Relaxed structures from a DFT study of these cases:
- bulk tetragonal (P4mm) PbTiO3; stress-free
- bulk cubic perovskite SrRuO3; stress-free
- a shorted capacitor of tetragonal (P4mm) PbTiO3 (001) between RuO2-ended SrRuO3(001) electrodes; 17 cation planes thick, ending in PbO, cubic perovskite SrRuO3 strained to fit the film, abrupt single-domain model

They can include metastable forms, forms that only their symmetry keeps from distorting, and reference structures, such as a clean host or a free molecule. Many lattices were held, and may come from another functional. Learned potentials proposed many of the starting structures, and made any amorphous part.

A periodic stack of film and electrode (1 La, 36 O, 8 Pb, 4 Ru, 3 Sr and 8 Ti atoms), relaxed in r2SCAN+rVV10 with its third lattice vector free:
60
Lattice="3.8785 0 0 0 3.8785 0 0 0 48.7777" pbc="T T T"
Ti 1.939 1.939 1.682
O 1.939 0 1.961
O 0 1.939 1.961
Pb 0 0 3.6
O 1.939 1.939 3.973
Ti 1.939 1.939 5.768
O 1.939 0 6.056
O 0 1.939 6.056
Pb 0 0 7.702
O 1.939 1.939 8.078
Ti 1.939 1.939 9.871
O 1.939 0 10.159
O 0 1.939 10.159
Pb 0 0 11.808
O 1.939 1.939 12.184
Ti 1.939 1.939 13.977
O 1.939 0 14.266
O 0 1.939 14.266
Pb 0 0 15.917
O 1.939 1.939 16.295
Ti 1.939 1.939 18.089
O 1.939 0 18.378
O 0 1.939 18.378
Pb 0 0 20.029
O 1.939 1.939 20.409
Ti 1.939 1.939 22.203
O 1.939 0 22.491
O 0 1.939 22.491
Pb 0 0 24.141
O 1.939 1.939 24.522
Ti 1.939 1.939 26.317
O 1.939 0 26.601
O 0 1.939 26.601
Pb 0 0 28.242
O 1.939 1.939 28.628
Ti 1.939 1.939 30.435
O 1.939 0 30.736
O 0 1.939 30.736
La 0 0 32.477
O 1.939 1.939 32.543
O 1.939 0 34.431
O 0 1.939 34.431
Ru 1.939 1.939 34.529
O 1.939 1.939 36.543
Sr 0 0 36.572
O 1.939 0 38.535
O 0 1.939 38.535
Ru 1.939 1.939 38.532
Sr 0 0 40.518
O 1.939 1.939 40.538
Ru 1.939 1.939 42.524
O 1.939 0 42.551
O 0 1.939 42.551
Sr 0 0 44.439
O 1.939 1.939 44.549
Ru 1.939 1.939 46.526
O 1.939 0 46.661
O 0 1.939 46.661
Pb 0 0 48.287
O 1.939 1.939 48.652

A periodic stack of film and electrode (1 La, 36 O, 8 Pb, 4 Ru, 3 Sr and 8 Ti atoms), relaxed in r2SCAN+rVV10 with its third lattice vector free:
60
Lattice="3.8785 0 0 0 3.8785 0 0 0 48.8582" pbc="T T T"
O 1.939 0 1.684
O 0 1.939 1.684
Ti 1.939 1.939 1.988
O 1.939 1.939 3.794
Pb 0 0 4.186
O 1.939 0 5.826
O 0 1.939 5.826
Ti 1.939 1.939 6.115
O 1.939 1.939 7.909
Pb 0 0 8.296
O 1.939 0 9.944
O 0 1.939 9.944
Ti 1.939 1.939 10.237
O 1.939 1.939 12.03
Pb 0 0 12.414
O 1.939 0 14.062
O 0 1.939 14.062
Ti 1.939 1.939 14.354
O 1.939 1.939 16.146
Pb 0 0 16.529
O 1.939 0 18.175
O 0 1.939 18.175
Ti 1.939 1.939 18.466
O 1.939 1.939 20.258
Pb 0 0 20.64
O 1.939 0 22.284
O 0 1.939 22.284
Ti 1.939 1.939 22.575
O 1.939 1.939 24.367
Pb 0 0 24.75
O 1.939 0 26.394
O 0 1.939 26.394
Ti 1.939 1.939 26.685
O 1.939 1.939 28.479
Pb 0 0 28.857
O 1.939 0 30.496
O 0 1.939 30.496
Ti 1.939 1.939 30.778
O 1.939 1.939 32.585
Pb 0 0 32.955
O 1.939 0 34.579
O 0 1.939 34.579
Ru 1.939 1.939 34.717
O 1.939 1.939 36.697
Sr 0 0 36.812
O 1.939 0 38.701
O 0 1.939 38.701
Ru 1.939 1.939 38.728
Sr 0 0 40.742
O 1.939 1.939 40.72
O 1.939 0 42.731
O 0 1.939 42.731
Ru 1.939 1.939 42.736
Sr 0 0 44.7
O 1.939 1.939 44.728
Ru 1.939 1.939 46.747
O 1.939 0 46.842
O 0 1.939 46.842
O 1.939 1.939 48.734
La 0 0 48.803
